## LiMgSb (F-43m)
r2SCAN+rVV10, harmonic results
r2SCAN+vdW rms vibrational amplitude of Sb per Cartesian direction at 298 K: 0.0965 angstrom